Relaxed structures from a DFT study of Rh2Si (Pnma); Co2Si-type structure, axes b < a < c, in shear on (010) along [001]

They can include metastable forms, forms that only their symmetry keeps from distorting, and reference structures, such as a clean host or a free molecule. Many lattices were held, and may come from another functional.

The crystal (Rh2Si), relaxed in r2SCAN with its shear strain held at 1.4% and its other strains free:
{"group": "P2_1/c", "cell": {"a": 3.923, "b": 5.465, "c": 8.29, "beta": 117.43}, "sites": [["Rh", "4e", 0.18, 0.6584, 0.9302], ["Rh", "4e", 0.4454, 0.0267, 0.1956], ["Si", "4e", 0.1448, 0.2238, 0.8934]]}

The crystal (Rh2Si), relaxed in r2SCAN with its shear strain held at 3.5% and its other strains free:
{"group": "P2_1/c", "cell": {"a": 3.929, "b": 5.469, "c": 8.213, "beta": 116.56}, "sites": [["Rh", "4e", 0.1799, 0.6582, 0.4302], ["Rh", "4e", 0.444, 0.0269, 0.6951], ["Si", "4e", 0.1472, 0.2241, 0.3934]]}

The crystal (Rh2Si), relaxed in r2SCAN with its shear strain held at 7% and its other strains free:
{"group": "P2_1/c", "cell": {"a": 3.951, "b": 5.483, "c": 8.079, "beta": 115.22}, "sites": [["Rh", "4e", 0.1798, 0.6579, 0.4303], ["Rh", "4e", 0.4412, 0.0273, 0.6935], ["Si", "4e", 0.151, 0.2252, 0.3931]]}

The crystal (Rh2Si), relaxed in r2SCAN with its shear strain held at 10.5% and its other strains free:
{"group": "P2_1/c", "cell": {"a": 3.982, "b": 5.522, "c": 7.93, "beta": 114.02}, "sites": [["Rh", "4e", 0.1802, 0.6569, 0.4308], ["Rh", "4e", 0.4367, 0.028, 0.6899], ["Si", "4e", 0.1551, 0.2284, 0.392]]}

The crystal (Rh2Si), relaxed in r2SCAN with its shear strain held at 14% and its other strains free:
{"group": "P2_1/c", "cell": {"a": 3.998, "b": 5.634, "c": 7.745, "beta": 112.86}, "sites": [["Rh", "4e", 0.1841, 0.6538, 0.4329], ["Rh", "4e", 0.4268, 0.0289, 0.6814], ["Si", "4e", 0.1582, 0.2353, 0.3882]]}

The crystal (Rh2Si), relaxed in r2SCAN with its shear strain held at 12.25% and its other strains free:
{"group": "P2_1/c", "cell": {"a": 3.994, "b": 5.562, "c": 7.845, "beta": 113.45}, "sites": [["Rh", "4e", 0.1815, 0.6558, 0.4316], ["Rh", "4e", 0.4328, 0.0285, 0.6868], ["Si", "4e", 0.1568, 0.2311, 0.3906]]}

The crystal (Rh2Si), relaxed in r2SCAN with its shear strain held at 17.5% and its other strains free:
{"group": "P2_1/c", "cell": {"a": 4.025, "b": 5.713, "c": 7.59, "beta": 111.69}, "sites": [["Rh", "4e", 0.1875, 0.6524, 0.4351], ["Rh", "4e", 0.4181, 0.0292, 0.6741], ["Si", "4e", 0.1619, 0.2401, 0.3848]]}

The crystal (Rh2Si), relaxed in r2SCAN with its shear strain held at 21% and its other strains free:
{"group": "P2_1/c", "cell": {"a": 4.07, "b": 5.727, "c": 7.479, "beta": 110.53}, "sites": [["Rh", "4e", 0.1912, 0.6527, 0.438], ["Rh", "4e", 0.41, 0.0305, 0.6699], ["Si", "4e", 0.1634, 0.2407, 0.3815]]}

The crystal (Rh2Si), relaxed in r2SCAN with its shear strain held at 24.5% and its other strains free:
{"group": "P2_1/c", "cell": {"a": 4.128, "b": 5.709, "c": 7.388, "beta": 109.46}, "sites": [["Rh", "4e", 0.1939, 0.6535, 0.4406], ["Rh", "4e", 0.4045, 0.0317, 0.6676], ["Si", "4e", 0.1635, 0.2394, 0.379]]}

The crystal (Rh2Si), relaxed in r2SCAN with its shear strain held at 31.5% and its other strains free:
{"group": "P2_1/c", "cell": {"a": 4.285, "b": 5.579, "c": 7.267, "beta": 107.62}, "sites": [["Rh", "4e", 0.1945, 0.656, 0.9432], ["Rh", "4e", 0.4021, 0.0354, 0.1675], ["Si", "4e", 0.1598, 0.2317, 0.8745]]}

The crystal (Rh2Si), relaxed in r2SCAN with its shear strain held at 28% and its other strains free:
{"group": "P2_1/c", "cell": {"a": 4.199, "b": 5.657, "c": 7.319, "beta": 108.46}, "sites": [["Rh", "4e", 0.1957, 0.6543, 0.9426], ["Rh", "4e", 0.4017, 0.0335, 0.1668], ["Si", "4e", 0.1615, 0.2361, 0.8763]]}

The crystal (Rh2Si), relaxed in PBEsol with its shear strain held at 1.4% and its other strains free:
{"group": "P2_1/c", "cell": {"a": 3.925, "b": 5.358, "c": 8.327, "beta": 117.32}, "sites": [["Rh", "4e", 0.1801, 0.6619, 0.4303], ["Rh", "4e", 0.4503, 0.0265, 0.7008], ["Si", "4e", 0.1465, 0.2167, 0.3952]]}

The crystal (Rh2Si), relaxed in PBEsol with its shear strain held at 3.5% and its other strains free:
{"group": "P2_1/c", "cell": {"a": 3.932, "b": 5.359, "c": 8.252, "beta": 116.43}, "sites": [["Rh", "4e", 0.0512, 0.5266, 0.2996], ["Rh", "4e", 0.3201, 0.1619, 0.5697], ["Si", "4e", 0.3516, 0.7168, 0.6049]]}

The crystal (Rh2Si), relaxed in PBEsol with its shear strain held at 7% and its other strains free:
{"group": "P2_1/c", "cell": {"a": 3.955, "b": 5.365, "c": 8.121, "beta": 115.08}, "sites": [["Rh", "4e", 0.0546, 0.5272, 0.801], ["Rh", "4e", 0.3201, 0.1616, 0.0694], ["Si", "4e", 0.3485, 0.7175, 0.1053]]}

The crystal (Rh2Si), relaxed in PBEsol with its shear strain held at 10.5% and its other strains free:
{"group": "P2_1/c", "cell": {"a": 3.991, "b": 5.378, "c": 7.987, "beta": 113.88}, "sites": [["Rh", "4e", 0.0586, 0.5281, 0.8032], ["Rh", "4e", 0.32, 0.1614, 0.0689], ["Si", "4e", 0.3454, 0.7188, 0.1061]]}

The crystal (Rh2Si), relaxed in PBEsol with its shear strain held at 14% and its other strains free:
{"group": "P2_1/c", "cell": {"a": 4.034, "b": 5.401, "c": 7.85, "beta": 112.78}, "sites": [["Rh", "4e", 0.1807, 0.6612, 0.4321], ["Rh", "4e", 0.4361, 0.0293, 0.6936], ["Si", "4e", 0.1577, 0.2215, 0.3923]]}

The crystal (Rh2Si), relaxed in PBEsol with its shear strain held at 17.5% and its other strains free:
{"group": "P2_1/c", "cell": {"a": 4.066, "b": 5.416, "c": 7.741, "beta": 111.46}, "sites": [["Rh", "4e", 0.0812, 0.5348, 0.8128], ["Rh", "4e", 0.3078, 0.1587, 0.0619], ["Si", "4e", 0.3459, 0.7215, 0.1147]]}

The crystal (Rh2Si), relaxed in PBEsol with its shear strain held at 12.25% and its other strains free:
{"group": "P2_1/c", "cell": {"a": 4.011, "b": 5.39, "c": 7.918, "beta": 113.31}, "sites": [["Rh", "4e", 0.0613, 0.5287, 0.8047], ["Rh", "4e", 0.3196, 0.1612, 0.0684], ["Si", "4e", 0.3439, 0.7202, 0.1069]]}

The crystal (Rh2Si), relaxed in PBEsol with its shear strain held at 15.29% and its other strains free:
{"group": "P2_1/c", "cell": {"a": 4.044, "b": 5.413, "c": 7.805, "beta": 112.3}, "sites": [["Rh", "4e", 0.0698, 0.531, 0.8088], ["Rh", "4e", 0.3156, 0.1602, 0.066], ["Si", "4e", 0.3432, 0.7221, 0.1101]]}

The crystal (Rh2Si), relaxed in RPBE with its shear strain held at 1.4% and its other strains free:
{"group": "P2_1/c", "cell": {"a": 3.976, "b": 5.532, "c": 8.392, "beta": 117.47}, "sites": [["Rh", "4e", 0.1795, 0.6582, 0.9297], ["Rh", "4e", 0.4453, 0.0258, 0.1954], ["Si", "4e", 0.1452, 0.2236, 0.8938]]}

The crystal (Rh2Si), relaxed in RPBE with its shear strain held at 3.5% and its other strains free:
{"group": "P2_1/c", "cell": {"a": 3.983, "b": 5.534, "c": 8.316, "beta": 116.6}, "sites": [["Rh", "4e", 0.1792, 0.6582, 0.9297], ["Rh", "4e", 0.4443, 0.0259, 0.195], ["Si", "4e", 0.1476, 0.2239, 0.8938]]}

The crystal (Rh2Si), relaxed in RPBE with its shear strain held at 7% and its other strains free:
{"group": "P2_1/c", "cell": {"a": 4.005, "b": 5.549, "c": 8.179, "beta": 115.26}, "sites": [["Rh", "4e", 0.1787, 0.6578, 0.9297], ["Rh", "4e", 0.4419, 0.0264, 0.1934], ["Si", "4e", 0.1514, 0.2251, 0.8935]]}

The crystal (Rh2Si), relaxed in RPBE with its shear strain held at 10.5% and its other strains free:
{"group": "P2_1/c", "cell": {"a": 4.04, "b": 5.58, "c": 8.031, "beta": 114.09}, "sites": [["Rh", "4e", 0.1782, 0.6572, 0.9299], ["Rh", "4e", 0.4388, 0.0269, 0.1905], ["Si", "4e", 0.1556, 0.2278, 0.8929]]}

The crystal (Rh2Si), relaxed in RPBE with its shear strain held at 14% and its other strains free:
{"group": "P2_1/c", "cell": {"a": 4.063, "b": 5.675, "c": 7.853, "beta": 112.96}, "sites": [["Rh", "4e", 0.1803, 0.6553, 0.9312], ["Rh", "4e", 0.4314, 0.0277, 0.1836], ["Si", "4e", 0.1601, 0.2344, 0.8902]]}

The crystal (Rh2Si), relaxed in RPBE with its shear strain held at 17.5% and its other strains free:
{"group": "P2_1/c", "cell": {"a": 4.088, "b": 5.76, "c": 7.692, "beta": 111.78}, "sites": [["Rh", "4e", 0.1847, 0.6535, 0.934], ["Rh", "4e", 0.4214, 0.0286, 0.1759], ["Si", "4e", 0.163, 0.2394, 0.8861]]}

The crystal (Rh2Si), relaxed in RPBE with its shear strain held at 21% and its other strains free:
{"group": "P2_1/c", "cell": {"a": 4.139, "b": 5.775, "c": 7.574, "beta": 110.72}, "sites": [["Rh", "4e", 0.1862, 0.6541, 0.9357], ["Rh", "4e", 0.4161, 0.0294, 0.1724], ["Si", "4e", 0.1661, 0.2406, 0.884]]}

The crystal (Rh2Si), relaxed in RPBE with its shear strain held at 15.75% and its other strains free:
{"group": "P2_1/c", "cell": {"a": 4.073, "b": 5.723, "c": 7.769, "beta": 112.36}, "sites": [["Rh", "4e", 0.1828, 0.6541, 0.9327], ["Rh", "4e", 0.4259, 0.0282, 0.1794], ["Si", "4e", 0.1614, 0.2371, 0.8879]]}

The crystal (Rh2Si), relaxed in RPBE with its shear strain held at 24.94% and its other strains free:
{"group": "P2_1/c", "cell": {"a": 4.218, "b": 5.748, "c": 7.468, "beta": 109.71}, "sites": [["Rh", "4e", 0.1852, 0.6562, 0.4369], ["Rh", "4e", 0.4137, 0.0305, 0.6712], ["Si", "4e", 0.1692, 0.2405, 0.3826]]}

The crystal (Rh2Si), relaxed in RPBE with its shear strain held at 24.5% and its other strains free:
{"group": "P2_1/c", "cell": {"a": 4.211, "b": 5.753, "c": 7.477, "beta": 109.85}, "sites": [["Rh", "4e", 0.1845, 0.6563, 0.4365], ["Rh", "4e", 0.4146, 0.0302, 0.6716], ["Si", "4e", 0.1697, 0.2409, 0.3831]]}
